DFT results

| crystal | space group | functional | remark | result |
|---|---|---|---|---|
| Ba3In2WO9 | Immm | r2SCAN | - | shortest W–O bond length 1.91 angstrom; shortest In–O bond length 2.02 angstrom; shortest Ba–O bond length 2.82 angstrom |
| FeNbTe5 | Cmcm | r2SCAN+rVV10 | - | largest spin magnetic moment in an atom-centered sphere 2.54 μ_B; energy of the most stable non-altermagnetic spin configuration with respect to the most stable altermagnetic one -30 meV per magnetic atom |
| tetragonal CoPd9Pt2 | No. 123 | r2SCAN | - | μ_0M_s 0.40 T; spin polarization of the density of states at the Fermi level -52 % |
| monoclinic zinc phosphate (Zn3(PO4)2) | No. 14 | HSE06 | - | theoretical band gap Eg 5.14 eV |
| rhombohedral La2BiS | No. 166 | r2SCAN+rVV10 | - | L* (CIELAB colour) 64; color coordinate a* -7; CIELAB b* -2; C* value in CIELAB color space 7 |
| orthorhombic Sc3Hf5 | No. 25 | r2SCAN | - | cohesive energy per atom with spin-orbit coupling (SOC) 5.26 eV per atom |
| tetragonal YbMnRhGe2 | No. 119 | r2SCAN | - | volume per atom 17.5 Å³ per atom |
| orthorhombic Na2TlBO3 | No. 59 | r2SCAN shifted to the HSE06 gap | - | long-wavelength index of refraction 1.92; optical permittivity ε_opt 3.69; index of refraction n for 589 nm light 1.99; long-wavelength Δn 0.054; refractive-index anisotropy at 589 nm 0.067; V-number 19 |
| orthorhombic Pb2CoNpO8 | No. 65 | r2SCAN+U | - | Pb 6s orbital occupancy per atom 0.9; occupied Pb 6s band center relative to the valence band maximum -7.35 eV; Pb 6p orbital occupancy per atom 0.8; occupied Pb 6p band center relative to the valence band maximum -3.82 eV; Co 3d orbital occupancy per atom 7.1; occupied Co 3d band center relative to the valence band maximum -2.39 eV |
| rhombohedral Ag3BiS3 | No. 148 | r2SCAN | - | occupied S 3p band center relative to the valence band maximum -2.81 eV |
| tetragonal LaMgNiGe2 | No. 129 | r2SCAN | metallic, and in good metals electrons carry most of the heat | bulk/shear modulus ratio 1.56; longitudinal wave velocity 5.07 km/s; transverse wave speed cT 2.98 km/s; average sound velocity 3.30 km/s; characteristic Debye temperature Θ 365 K; κL,min 0.84 W/(m K) |
| WMoTe3Se | P-6m2 | HSE06 | - | theoretical band gap Eg 0.38 eV |